DFT results

SrAg2Te2 (P-3m1) | r2SCAN+rVV10 | CBM effective mass: 0.15 m_e
Rb₂ReO₂F₄ (Cmc2₁) | r²SCAN | CBM effective mass: 21.00 m_e
CuCrZrS₄ (Imma) | r²SCAN | CBM effective mass: 0.31 m_e
Pb₂MnCl₆ (P4₂/mnm) | r2SCAN+U+rVV10 | CBM effective mass: 1.60 m_e
Sr₃In₂P₄ (Pnnm) | r2SCAN+rVV10 | CBM effective mass: 0.22 m_e
RaGdAgTe₃ (Cmcm) | r2SCAN+rVV10 | CBM effective mass: 0.61 m_e
Rb₂Pd₃S₄ (Fddd) | r²SCAN | CBM effective mass: 1.20 m_e
Rb₃NaMg₂Br₈ (P3̄m1) | r2SCAN+rVV10 | CBM effective mass: 0.37 m_e
CsRb2At3 (P-3m1) | r2SCAN+rVV10 | CBM effective mass: 0.29 m_e
Ca₃ZnP (Pnma) | r2SCAN+rVV10 | CBM effective mass: 0.58 m_e
Rb3AsO3S (P21/m) | r²SCAN | CBM effective mass: 0.45 m_e
Tl₃PaV₂Se₆ (C2/m) | r2SCAN+rVV10 | CBM effective mass: 0.92 m_e
AgHgF₃ (R3c) | r²SCAN | CBM effective mass: 0.41 m_e
Sr₃Sn₂O₇ (Cmcm) | r²SCAN | CBM effective mass: 0.42 m_e
K₃UGe₂O₈ (P3̄m1) | r2SCAN+U | CBM effective mass: 3.30 m_e
Ba₄SiBr₄ (C2/m) | r2SCAN+rVV10 | CBM effective mass: 0.56 m_e